Rb3CrO4 (space group I-42m) was studied in HSE06, where its magnetic moment per atom equals 0.12 Bohr magnetons per atom.

Within CHGNet 0.3.0+D3(BJ) (machine-learned potential), Bi$_3$NbO$_7$ (space group C222$_1$) ((010)-plane biaxial strain: +2.4%, cell clamped out of plane) is found to have a strain energy of 11.96 meV atom⁻¹ and a mean in-plane stress (negative in compression) of 4.929 GPa.

Na$_2$Zn$_2$AsP (space group P$\bar{4}$m2) was studied in optB88-vdW (remark: doubtful: the gap is so narrow that the bands may be crossed or inverted), where its calculated VBM–CBM gap equals 0.06 eV.

Within r²SCAN, BaSr$_2$Ti$_3$O$_9$ (space group P$\bar{3}$m1) (+0.8% biaxial strain parallel to (0001)) is found to have a strain perpendicular to the (0001) plane of -0.452 %.

Within r²SCAN, Zr$_4$N$_2$O$_5$ (space group I4cm) ((110)-plane biaxial strain: +2%, cell clamped out of plane) is found to have a static dielectric constant of 33.6.

CaAu$_4$P$_2$ (space group Cmmm) was studied in r²SCAN, where its formation enthalpy equals -0.35 eV/atom.

Within r²SCAN, SnB2O3F2 (space group P31m) is found to have a formation enthalpy of -2.54 eV/atom.

Within PBEsol, Mn$_4$GaC$_2$As (space group P$\bar{6}$m2) (nonmagnetic calculation) is found to have an a of 2.930 angstrom, a unit-cell edge length c of 11.49 angstrom, a mass density of 7.551 g/cc and an average distance from each atom to its closest neighbor of 2.088 angstrom.

Within HSE06@PBE, CsRbH$_2$ (space group P4/mmm) is found to have a calculated minimum vertical band gap of 3.856 eV.

LiAgCrO4 (space group I-4) was studied in G0W0+BSE, where its E$_B$ of the lowest-lying direct exciton equals 1.397 eV, its E$_X$ (lowest bright state) equals 3.300 eV, its energy at which optical absorption first reaches 10 per micrometre equals 3.355 eV, its R(589 nm) equals 10.09 % and its refractive index at a wavelength of 589 nm equals 1.931.

Nb$_2$MnIr$_2$NiAl$_2$ (space group P$\bar{4}$m2) was studied in BLYP, where its electronic DOS in a window of about ±0.2 eV centered on the Fermi energy equals 0.573 states/eV per atom.

HfWTi$_2$Si$_4$ (space group Pmm2) (at 6 GPa) was studied in PBEsol, where its volume per atom equals 14.7 Å³ per atom.

Within MS0, neptunium(III) chloride (space group P6$_3$/m) (uniaxial strain ∥ [0001]: +0.5%) is found to have a highest spin moment of any atom of 3.972 Bohr magnetons, a strain energy of 0.083 meV atom⁻¹ and a tension-positive uniaxial stress of 0.209 GPa.

Tl2SeCl4Br2 (space group I4/mmm) (-1.5% biaxial strain in the (001) plane) was studied in HSE06, where its a equals 7.094 angstrom, its unit-cell edge length c equals 10.50 angstrom, its mass density equals 4.961 g/cc, its average distance from each atom to its closest neighbor equals 2.685 angstrom, its smallest first-neighbour distance of selenium equals 2.389 angstrom and its distance from Se to its farthest first-shell neighbor equals 2.563 angstrom.

Within MACE-MPA-0 (machine-learned potential), Sr$_3$Y$_4$O$_9$ (space group R3) is found to have a volume per atom of 16.6 Å³ per atom.

Within r²SCAN, Fe4Ni3 (space group I4/mmm) (-2.4% uniaxial strain along [001]) is found to have a volume per atom of 11.2 Å³ per atom.